First-principles data

PdNi4 (space group R-3m), spins ferromagnetic / GGA-PBE (remark: doubtful: it includes the strain energy of another functional's geometry) / formation energy from the elements: 0.08 eV atom⁻¹
silicon carbide (space group P-6m2, no. 187) / rev-vdW-DF2 / formation energy from the elements: 0.24 eV atom⁻¹ [measured: SiC (cubic, beta, F-43m): formation enthalpy = -65.3 kJ/mol (298.15 K)]